First-principles data

1. the reaction Al(N(CH3)2)2* + Ti(CH3)Cl3* → Al(N(CH3)2)2Cl* + Ti(CH3)Cl2* on Al-terminated γ-TiAl(110): harmonic transition-state theory on r2SCAN+rVV10//rev-vdW-DF2 (remark: the same calculation in rev-vdW-DF2 missed its lab check on barriers; the energy of spin polarization is rev-vdW-DF2's; close to its periodic image, so may depend on the cell's size; the slab's lower magnetic state isn't used) log10 k$_b$ (s⁻¹ per site, unit coverages) at 300 °C 9.4
2. protonation of adsorbed acac by NH$_3$* to form Hacac* and NH$_2$* on Cu(111), Hacac: acetylacetone (enol), acac: acetylacetonate: harmonic transition-state theory on r2SCAN+rVV10//rev-vdW-DF2 (remark: the same calculation in rev-vdW-DF2 missed its lab check on barriers) log10 k$_b$ (s⁻¹ per site, unit coverages) at 300 °C 10.3
3. WO$_2$Cl* → WOCl* + O* on the Si-terminated tetragonal WSi$_2$(112) surface: harmonic transition-state theory on rev-vdW-DF2 (remark: this method missed its lab check on barriers; the surface itself rearranges; the saddle has no imaginary mode on a rigid slab) log10 k$_b$ (s⁻¹ per site, unit coverages) at 300 °C 3.4
4. Ir(211): cyclo[CH(CH$_2$CH$_3$)CH$_2$CH$_2$CH$_2$CH$_2$]* → cyclo[C(CH$_2$CH$_3$)CH$_2$CH$_2$CH$_2$CH$_2$]* + H*: harmonic transition-state theory on RPBE//rev-vdW-DF2 log10 k$_b$ (s⁻¹ per site, unit coverages) at 300 °C 4.6, log10 of the reactive sticking coefficient at 300 °C -12.1
5. SiCl$_2$SiCl$_3$* → SiCl$_3$* + SiCl$_2$* on the Sc/Si-terminated ScSi(010) surface (lattice parameters c < a < b): harmonic transition-state theory on rev-vdW-DF2 (remark: this method missed its lab check on barriers; the program warned about an electronic state; only an estimate, as no saddle converged; further bonds break past the saddle) log10 k$_b$ (s⁻¹ per site, unit coverages) at 300 °C -0.1
6. surface reaction between Al(CH$_3$)$_3$Cl* and WOCl$_3$* giving Al(CH$_3$)$_2$Cl* and WO(CH$_3$)Cl$_3$* on tungsten (110): harmonic transition-state theory on rev-vdW-DF2 (remark: this method missed its lab check on barriers; the barrier may be far too high, as the path may not begin at the reactant's lowest pose; only an estimate, as no saddle converged; further bonds break past the saddle) log10 k$_b$ (s⁻¹ per site, unit coverages) at 300 °C -5.3
7. the reaction SiCl2* → SiCl* + Cl* on Co/Si-terminated CoSi(100) precovered with 10.2 O per nm², 1.17 nm² cell: harmonic transition-state theory on r2SCAN+rVV10//rev-vdW-DF2 (remark: the same calculation in rev-vdW-DF2 missed its lab check on clean surfaces' barriers; the surface itself rearranges; the energy of spin polarization is rev-vdW-DF2's; the layer rearranges into a lower form than its reference; an adsorbed state may be short-lived; the layer has a lower arrangement that the search missed; the saddle has no imaginary mode on a rigid slab; may include a further rebuilding of the surface; the slab's lower magnetic state isn't used; may be too fast, as any rise to the separated fragments isn't counted) log10 k$_b$ (s⁻¹ per site, unit coverages) at 300 °C 4.4
8. the reaction SiHBr2* → SiBr2* + H* on Si-terminated hexagonal MoSi2(10-11): harmonic transition-state theory on RPBE//rev-vdW-DF2 (remark: no saddle, as the path falls straight to the products) log10 k$_b$ (s⁻¹ per site, unit coverages) at 300 °C 6.7
9. bond scission in Mo(NH$_2$)(CO)* to give Mo(NH$_2$)* and CO* on a β-Mo$_2$N(001) slab terminated by Mo and N atoms: harmonic transition-state theory on rev-vdW-DF2 (remark: this method missed its lab check on barriers; a lower minimum than the products' lies just after the saddle) log10 k$_b$ (s⁻¹ per site, unit coverages) at 300 °C 10.7
10. the reaction Al(CH3)I2* → AlI2* + CH3* on Mo(321): harmonic transition-state theory on RPBE//rev-vdW-DF2 (remark: a bond is so stretched that an adsorbate may be little more than its pieces; only an estimate, as no saddle converged; a reactant or product has no intact minimum) log10 k$_b$ (s⁻¹ per site, unit coverages) at 300 °C 4.4
11. the reaction Al(CH3)3* + RhF6* → Al(CH3)3F* + RhF5* on Al/Rh-terminated RhAl(110): harmonic transition-state theory on RPBE//rev-vdW-DF2 (remark: further bonds break past the saddle) log10 k$_b$ (s⁻¹ per site, unit coverages) at 300 °C -18.1
12. reaction star-C4* → CCC* + C* on Ni-terminated δ-Ni2Si(100) (axes b < a < c), star-C4: three bare carbon atoms around a fourth: harmonic transition-state theory on RPBE//rev-vdW-DF2 log10 k$_b$ (s⁻¹ per site, unit coverages) at 300 °C 2.1
13. reaction Cu(dmap)2* → Cu(CH3N(CH3)CH2CH(CH2)O)(dmap)* + H* on Al-terminated θ-CuAl2(001), dmap: 1-dimethylamino-2-propoxide: harmonic transition-state theory on rev-vdW-DF2 (remark: this method missed its lab check on barriers; a bond is so stretched that an adsorbate may be little more than its pieces) log10 k$_b$ (s⁻¹ per site, unit coverages) at 300 °C 3.3
14. reaction Ru(acac)2(CO)2* → Ru(CH3C(O)CHC(CH2)O)(acac)(CO)2* + H* on Ru(0001) precovered with 15.7 Si per nm², 1.59 nm² cell, acac: acetylacetonate: harmonic transition-state theory on r2SCAN+rVV10//rev-vdW-DF2 (remark: the same calculation in rev-vdW-DF2 missed its lab check on clean surfaces' barriers; an adsorbed state may be short-lived; the search may have missed a lower arrangement of the layer; the barrier may be too low, as DFT didn't follow the whole path) log10 k$_b$ (s⁻¹ per site, unit coverages) at 300 °C -16.2
15. B–N bond scission of BN* to B* + N* over the Al/Sc termination of Al$_3$Sc(111): harmonic transition-state theory on RPBE//rev-vdW-DF2 (remark: the surface itself rearranges; an adsorbed atom has sunk below the surface) log10 k$_b$ (s⁻¹ per site, unit coverages) at 300 °C 7.0
16. reaction Ni(acac)* → Ni* + acac* on Al/Ni-terminated NiAl(110) precovered with 6.4 O per nm², 0.94 nm² cell, acac: acetylacetonate: harmonic transition-state theory on r2SCAN+rVV10//rev-vdW-DF2 (remark: the same calculation in rev-vdW-DF2 missed its lab check on clean surfaces' barriers; the saddle has no imaginary mode on a rigid slab; the search may have missed a lower arrangement of the layer) log10 k$_b$ (s⁻¹ per site, unit coverages) at 300 °C 9.3